| formula | system | method | Mo-F bond length (bond that breaks during the reaction) [Å] | Mayer bond order (MBO) of the Mo–F bond cleaved during the reaction | Al-C bond length (bond that breaks during the reaction) [Å] | Mayer bond order (MBO) of the Al–C bond cleaved during the reaction | molybdenum–carbon distance for the bond that the reaction forms [Å] | Mo–C Mayer BO (bond made in the reaction) |
|---|---|---|---|---|---|---|---|---|
| an intermediate of the gas-phase ligand exchange MoOF4 + Al(C2H5)3 → MoO(C2H5)F3 + Al(C2H5)2F | singlet, with both the old and the new bonds | ωB97X-V | 2.05 | 0.42 | 2.14 | 0.48 | 2.49 | 0.58 |